Calculated properties

Task: estimate the RPBE on rescaled r2SCAN geometries result for decohesion at a (0001) layer of interstitial nitrogen atoms in hexagonal ruthenium (P63/mmc) (N areal density 3.95 nm⁻², i.e. 1 per 4 in-plane primitive cells, uncharged cell, interlayer spacing 2.13 Å at the cut) (remark: not checked against measurements).
Answer: rigid ΔW_sep per N atom (doped minus pure crystal) -1.94 eV, peak cohesive stress in unrelaxed cleavage, approximated by the stress at r2SCAN's peak-stress opening 32.5 GPa and relative change in maximum cleavage stress with respect to the pristine crystal, estimated at the separation where the r²SCAN traction peaks -6.9 %